Simulation summary

Within r²SCAN, Zr2AuC (001) (space group No. 63) (9.3 Å film) is found to have a DOS near E_F (about ±0.2 eV) of 0.719 states/eV per atom.
HfTa4Si3 (100) (space group No. 140) (10.0 Å film) was studied in r²SCAN, where its DOS near E_F (about ±0.2 eV) equals 0.699 states/eV per atom.
Within GGA-PBEsol, Cr2Rh3Zn (110) (space group No. 123) (6.3 Å film) is found to have a DOS near E_F (about ±0.2 eV) of 1.325 states/eV per atom, an electron spin polarization in an energy window around E_F of 47.65 % and a maximum site-projected spin moment of 2.706 μ_B.
MnRh5In4 (110) (space group No. 123) (8.9 Å film) was studied in HSE, where its DOS near E_F (about ±0.2 eV) equals 0.371 states/eV per atom, its electron spin polarization in an energy window around E_F equals -17.01 % and its maximum site-projected spin moment equals 4.347 μ_B.
An ultrathin sheet of ScSe5 (space group No. 63) (2 layers) was studied in HSE06+D3(BJ) (remark: doubtful), where its DOS near E_F (about ±0.2 eV) equals 0.236 states/eV per atom.
Within r²SCAN, YScGa (100) (space group No. 129) (12.7 Å film) is found to have a DOS near E_F (about ±0.2 eV) of 1.233 states/eV per atom.
Within HSE, Sc4AgIn2Ga (10-10) (space group No. 166) (5.6 Å film) is found to have a DOS near E_F (about ±0.2 eV) of 0.738 states/eV per atom.
AuNi3Sn3 (010) (space group No. 8) (4.0 Å film) was studied in EV93, where its DOS near E_F (about ±0.2 eV) equals 0.963 states/eV per atom.
PtNi2Al3 (10-10) (space group No. 164) (10.8 Å film) was studied in HSE, where its DOS near E_F (about ±0.2 eV) equals 0.365 states/eV per atom.
Ta8Ir (space group No. 139) was studied in r²SCAN, where its DOS near E_F (about ±0.2 eV) equals 0.852 states/eV per atom.
WMo2Cr (space group No. 99) was studied in HLE17, where its DOS near E_F (about ±0.2 eV) equals 0.614 states/eV per atom and its mean Fermi velocity ⟨v_F⟩ equals 3.761 10⁵ m/s.
Within HSE, the (010) surface of VW2GeSi5 (space group Fmm2) (13.6 Å film) is found to have a DOS near E_F (about ±0.2 eV) of 0.348 states/eV per atom.
YScGe2 (010) (space group No. 26) (11.1 Å film) was studied in GGA-PBEsol, where its DOS near E_F (about ±0.2 eV) equals 0.743 states/eV per atom.
Within DFT-LDA, the (110) surface of Zr2PdAl (space group P4/mmm) (4.2 Å film) is found to have a DOS near E_F (about ±0.2 eV) of 1.651 states/eV per atom.
Zr4Ag (space group I4/m) was studied in GGA-PBEsol, where its DOS near E_F (about ±0.2 eV) equals 1.079 states/eV per atom.
Zr3Ni2Si4 (space group C2/m) was studied in r²SCAN+rVV10, where its DOS near E_F (about ±0.2 eV) equals 0.362 states/eV per atom.
Te (001) (space group No. 221) (9.5 Å film) was studied in r²SCAN+D3(BJ)+SOC, where its DOS near E_F (about ±0.2 eV) equals 0.610 states/eV per atom.
VCoNi2Si5 (010) (space group No. 44) (7.6 Å film) was studied in vdW-DF3-opt1, where its DOS near E_F (about ±0.2 eV) equals 0.428 states/eV per atom.
An ultrathin sheet of RuI3 (space group No. 162) (1 layer) was studied in MGGAC, where its DOS near E_F (about ±0.2 eV) equals 0.481 states/eV per atom, its electron spin polarization in an energy window around E_F equals -99.93 % and its maximum site-projected spin moment equals 0.689 μ_B.
CaPtP (11-20) (space group No. 194) (8.0 Å film) was studied in GGA-PBEsol, where its DOS near E_F (about ±0.2 eV) equals 0.705 states/eV per atom.
CaLa2Cu3 (space group No. 123) was studied in HSE, where its DOS near E_F (about ±0.2 eV) equals 0.643 states/eV per atom.
Within vdW-DF-cx, the (010) surface of Ag4Al3 (space group Cm) (7.4 Å film) is found to have a DOS near E_F (about ±0.2 eV) of 0.319 states/eV per atom.
Nb2CN (11-20) (space group No. 194) (6.2 Å film) was studied in r²SCAN+SOC, where its DOS near E_F (about ±0.2 eV) equals 0.374 states/eV per atom.
Within DFT-LDA, the (100) surface of NiHfAs2 (space group P4/nmm) (7.6 Å film) is found to have a DOS near E_F (about ±0.2 eV) of 0.734 states/eV per atom.
Zr6C5O (010) (space group No. 12) (14.8 Å film) was studied in HSE, where its DOS near E_F (about ±0.2 eV) equals 0.273 states/eV per atom.
The (11-20) surface of Sr6Rh2Ag (space group P-31m) (3.7 Å film) was studied in GGA-PBEsol, where its DOS near E_F (about ±0.2 eV) equals 0.818 states/eV per atom.
ScAg8 (110) (space group No. 139) (12.2 Å film) was studied in HSE, where its DOS near E_F (about ±0.2 eV) equals 0.364 states/eV per atom.
Within GGA-PBEsol, the (110) surface of NiAu2Zn (space group P4mm) (6.0 Å film) is found to have a DOS near E_F (about ±0.2 eV) of 0.515 states/eV per atom.
A slab cut parallel to the (010) plane of Mg5Rh6Bi (about 13 Å thick ({110} on the underlying cubic axes), with Cd for the outermost Mg) was studied in r²SCAN (remark: doubtful), where its DOS near E_F (about ±0.2 eV) equals 0.432 states/eV per atom.
Within HSE, a slab cut parallel to the (11-20) plane of Ca2Mg2Cu (about 8 Å thick (on the ordered crystal's own axes), with Ba for the outermost Ca) (remark: doubtful) is found to have a DOS near E_F (about ±0.2 eV) of 0.675 states/eV per atom.
Within GGA-PBEsol, LaNiSiN (100) (space group No. 129) (9.5 Å film) is found to have a DOS near E_F (about ±0.2 eV) of 0.526 states/eV per atom.
MgLa2Y (110) (space group No. 99) (10.4 Å film) was studied in HSE, where its DOS near E_F (about ±0.2 eV) equals 1.040 states/eV per atom.